Σ3 (112) symmetric tilt boundary with [11̄0] tilt axis in face-centered cubic copper
functional: r2SCAN
r_void,max (void center to nearest nucleus): 1.91 angstrom

Σ15 (5-12)[11-2] symmetric tilt grain boundary in diamond-cubic Ge
functional: r2SCAN
remark: may depend on the cell's size
r_void,max (void center to nearest nucleus): 2.91 angstrom

the Σ9 (7 7 10)/(-1 -1 14)[1-10] asymmetric tilt grain boundary in bcc Ta
functional: r2SCAN
remark: may depend on the cell's size
r_void,max (void center to nearest nucleus): 2.19 angstrom

hcp Zn bicrystal interface, asymmetric 70° grain boundary, plane pair (1̄ 4̄ 5 14)/(3 2̄ 1̄ 0)
functional: r2SCAN
remark: a lower structure may exist; may depend on the cell's size
circumradius of the largest empty Delaunay sphere through the nuclei: 2.22 angstrom

asymmetric 43.2° grain boundary (5 -8 4)/(-10 -2 1) (Σ35) in bcc Mo
functional: r2SCAN
circumradius of the largest empty Delaunay sphere through the nuclei: 2.15 angstrom

(3̄01) TB in monoclinic HfO₂
functional: r2SCAN
remark: a lower structure may exist
r_void,max (void center to nearest nucleus): 2.55 angstrom

the Σ3 (11-1)/(-1-15)[1-10] asymmetric tilt grain boundary in rock-salt TiC
functional: r2SCAN
r_void,max (void center to nearest nucleus): 1.97 angstrom

asymmetric 61.9° grain boundary (1 -5 5)/(-7 -1 1) (Σ17) in A15 Mo3Al
functional: r2SCAN
remark: may depend on the cell's size
circumradius of the largest empty Delaunay sphere through the nuclei: 2.18 angstrom

Σ3 (111)[1-10] symmetric tilt grain boundary in CsCl-type NiAl
functional: r2SCAN
r_void,max (void center to nearest nucleus): 1.94 angstrom

Σ15 (5-12)[11-2] symmetric tilt grain boundary in bcc Nb
functional: r2SCAN
r_void,max (void center to nearest nucleus): 2.12 angstrom

the antiphase boundary on (0 0 1) with displacement vector 1/2[1 -1 0] in L12 Al3Sc
functional: r2SCAN
circumradius of the largest empty Delaunay sphere through the nuclei: 2.05 angstrom

the Σ31 (7-32)[11-2] symmetric tilt grain boundary in bcc W
functional: r2SCAN
r_void,max (void center to nearest nucleus): 2.22 angstrom

the Σ59 (7-13)[11-2] symmetric tilt grain boundary in fcc Au
functional: r2SCAN
remark: a lower structure may exist
r_void,max (void center to nearest nucleus): 2.27 angstrom

Σ83 (119)[1-10] symmetric tilt grain boundary in diamond-cubic C
functional: r2SCAN
remark: a lower structure may exist
r_void,max (void center to nearest nucleus): 1.98 angstrom

Σ5 (210)[001] symmetric tilt grain boundary in C11b MoSi2
functional: r2SCAN
r_void,max (void center to nearest nucleus): 2.05 angstrom

symmetric Σ13 (320) [001] tilt boundary in face-centered cubic silver
functional: r2SCAN
r_void,max (void center to nearest nucleus): 2.27 angstrom

the Σ43 (335)[1-10] symmetric tilt grain boundary in rock-salt ZrN
functional: r2SCAN
r_void,max (void center to nearest nucleus): 2.09 angstrom

symmetric Σ19 [1̄11] tilt boundary on (532) planes in CsCl-type IrAl
functional: r2SCAN
remark: may depend on the cell's size
r_void,max (void center to nearest nucleus): 2.15 angstrom

Σ77 (8-23)[11-2] symmetric tilt grain boundary in fcc Rh
functional: r2SCAN
remark: a lower structure may exist; may depend on the cell's size
r_void,max (void center to nearest nucleus): 2.27 angstrom

Σ11 (995)/(-3 -3 13)[1-10] asymmetric tilt grain boundary in diamond-cubic Si
functional: r2SCAN
r_void,max (void center to nearest nucleus): 2.65 angstrom

antiphase boundary on (0 0 1) with displacement vector 1/2[1 0 0] in fluorite AuAl2
functional: r2SCAN
circumradius of the largest empty Delaunay sphere through the nuclei: 2.61 angstrom

the Σ33 (714)[11-2] symmetric tilt grain boundary in CsCl-type RuAl
functional: r2SCAN
r_void,max (void center to nearest nucleus): 2.15 angstrom

Σ17 (530)/[001] symmetric tilt GB in B1-TiN
functional: r2SCAN
r_void,max (void center to nearest nucleus): 2.15 angstrom

(224̄7) twin boundary in TaN of WC structure type
functional: r2SCAN
remark: a lower structure may exist
r_void,max (void center to nearest nucleus): 2.30 angstrom

asymmetric 27.8° grain boundary (2 -8 7)/(-10 4 1) (Σ13) in fluorite CoSi2
functional: r2SCAN
remark: a lower structure may exist
circumradius of the largest empty Delaunay sphere through the nuclei: 2.42 angstrom

asymmetric 77° (7̄ 1 5)/(0 1 2̄) GB in C54-phase TiSi₂, with a the shortest axis and c the longest
functional: r2SCAN
circumradius of the largest empty Delaunay sphere through the nuclei: 2.16 angstrom

[010]-axis (101) symmetric tilt GB in rutile-structured TiO₂
functional: r2SCAN
remark: may depend on the cell's size; a lower structure may exist
r_void,max (void center to nearest nucleus): 1.97 angstrom

asymmetric 61.9° grain boundary (1 -5 5)/(-7 -1 1) (Σ17) in fluorite PtAl2
functional: r2SCAN
remark: may depend on the cell's size
circumradius of the largest empty Delaunay sphere through the nuclei: 2.56 angstrom

hcp Ru bicrystal interface, asymmetric 68° grain boundary, plane pair (2̄ 1 1 3)/(2̄ 1 1 8̄)
functional: r2SCAN
circumradius of the largest empty Delaunay sphere through the nuclei: 2.21 angstrom

Σ73 (981)[-111] symmetric tilt grain boundary in fcc Al
functional: r2SCAN
remark: a lower structure may exist; may depend on the cell's size
r_void,max (void center to nearest nucleus): 2.17 angstrom

32° (3̄ 2̄ 3)/(1̄ 3̄ 8) asymmetric grain boundary in θ-CuAl₂
functional: r2SCAN
circumradius of the largest empty Delaunay sphere through the nuclei: 2.12 angstrom

Σ57 (227)[1-10] symmetric tilt grain boundary in CsCl-type RhAl
functional: r2SCAN
r_void,max (void center to nearest nucleus): 2.15 angstrom